DFT results

Calculations on Ba$_3$TaAs$_4$ (Pnma) with r2SCAN+rVV10 yield an electrons per atom (filled shells, Ba 5p) of 6.0, a band centre from the Fermi level (filled shells, Ba 5p) of -13.52 eV, an electrons per atom (filled shells, Ta 5d) of 4.0, a band centre from the Fermi level (filled shells, Ta 5d) of -2.36 eV, an electrons per atom (filled shells, As 4s) of 1.7 and a band centre from the Fermi level (filled shells, As 4s) of -10.12 eV.